HSE06 run on Cu₂Ni₃Sn₂ [R-3m], in the Au₂Ni₃Sn₂ lattice finished: theoretical bandgap = 0.00 eV
HSE06 run on ilmenite-type MnIrO₃ (remark: not the ground state) finished: theoretical bandgap = 0.00 eV
M06-HF run on Rb₂AgIrCl₆ [P-3m1] (remark: doubtful: the step to a band edge, which was taken from another method's bands, may not hold here) finished: theoretical bandgap = 9.40 eV
r2SCAN run on LaPdGa₂Al₄ [P4/mmm] finished: theoretical bandgap = 0.00 eV